crystal & space group & system & functional & result \\
\hline
Ni2CuIn2(11-20) surface & P3m1 & slab thickness = 4.2 Å & r²SCAN+rVV10 & work function φ 4.50 eV \\
ytterbium diboride & P6/mmm & C(B), 1 in every 36 substituted & PBEsol & substitution energy 0.19 eV \\
Sr2Au2Bi & P4/mbm & - & r2SCAN & length of lattice vector a 8.203 Å; unit-cell edge length c 4.261 Å \\
Sc2S2Te & Immm & (010) surface, 7.6 Å film & HISS & ionization potential 6.10 eV \\
LaGeI & P-3m1 & nanosheet, 1L nanosheet & r²SCAN+D3(BJ) & average nearest-neighbor distance ⟨dNN⟩ 3.009 Å; thickness d from the bottommost to the topmost atom 8.318 Å; length of lattice vector a 4.386 Å \\
Ba4SbBr5 & C2/m & - & PET-MAD-S 1.6 (machine-learned potential) & atomic volume 40.5 A^3/atom \\
filled beta-Mn-type Mo3Pd2N(0 0 1) surface & - & slab thickness = 10.2 Å & r²SCAN+SOC & work function φ 4.31 eV \\
CaPt3P & I4mm & P(i)[0], 25-atom simulation cell & HSE06 & near-Fermi-level density of states (DOS, window half-width ≈ 0.4 eV) 0.341 states/eV per atom \\